Simulation summary

Ti3Ru2Ga (P4/mmm, No. 123), in the unit cell of Ti3Fe2Ga; LDA; density of electronic states g(E) within roughly 0.2 eV on either side of the Fermi level: 0.406 states/eV per atom
Ba4SeTe3 (Pmmm, No. 47), -2.4% (001) biaxial strain; PBEsol (remark: without LO-TO splitting); highest Γ-point phonon frequency: 130 1/cm
K2AuCuTe2 (C2/m, No. 12); LDA; lowest optical-branch frequency at the BZ center (negative for an imaginary mode): 11.97 1/cm
Mg3ZnSe4 (Amm2, No. 38); r2SCAN; mh* (harmonic average over directions): 0.469 m_0
V6RhNi (Pm-3, No. 200); LDA; enthalpy of formation: -0.25 eV per atom
ScGaN2 (Pmn21, No. 31); PBEsol (remark: without LO-TO splitting); highest Γ-point phonon frequency: 642 1/cm
Al2B3N5 (R3m, No. 160), P = 5 GPa; SCAN0; calculated smallest direct gap: 6.307 eV
CsZnAs (C2/m, No. 12); PET-MAD-S 1.6+D3(BJ) (machine-learned potential); bulk modulus B: 23 GPa
HfZrSbP (R3m, No. 160); MS-B86bl; density of electronic states g(E) within roughly 0.2 eV on either side of the Fermi level: 0.120 states/eV per atom
MgAl2TiO6 (R3), -1.2% uniaxial strain along [0001]; evGW0@PBEsol; calculated Eg: 6.64 eV
ZrHfZn4 (F-43m); MACE-MPA-0 (machine-learned potential); enthalpy of formation: -0.26 eV per atom
ZnSnAsSb (R3m, No. 160); LDA; enthalpy of formation: -0.01 eV per atom
MgYAuGa (F-43m, No. 216); MACE-MPA-0 (machine-learned potential); average volume per atom: 20.7 Å³/atom
Ca2NF (R-3m, No. 166); r2SCAN; average volume per atom: 15.3 Å³/atom
SrCaIr4Ge4 (Cmmm), +1.5% biaxial strain in the (001) plane; r2SCAN; d_max from Ge to its first coordination shell: 2.804 Å; lattice strain perpendicular to the (001) planes: -0.667 %
Cd2Mg2STe3 (P3m1, No. 156); vdW-DF3-opt1; mh* (harmonic average over directions): 0.300 m_0
Cu2GaScS4 (I-42m, No. 121); MVS; me*: 0.90 m_0
Ti2RhAl8 (P4/mmm); SCAN; density of electronic states g(E) within roughly 0.4 eV on either side of the Fermi level: 0.428 states/eV per atom
Cu2Ga2STe3 (C2, No. 5), shear strain of +3.6% between the [100] and [010] directions; HSE06; calculated smallest direct gap: 1.393 eV; strain energy Es: 4.104 meV atom⁻¹; shear stress τ: 1.448 GPa
Hf3PtCu2 (P4/mmm, No. 123); HSE06; average volume per atom: 17.5 Å³/atom
InTaO4 (Cmmm, No. 65); HLE17; calculated smallest direct gap: 2.687 eV
Y2NS (R3m); r2SCAN; e-ph resistivity at room temperature (I ∥ ab): 43.53 micro-ohm cm; c-axis electron-phonon resistivity at room temperature: 194.4 micro-ohm cm; λ: 0.557; 300 K electron mean free path: 3.372 nm
NbRu2 (P63/mmc); PET-OMat-S (machine-learned potential); average volume per atom: 15.2 Å³/atom
B2AsSb (P-4m2, No. 115); HSE06; calculated smallest direct gap: 1.492 eV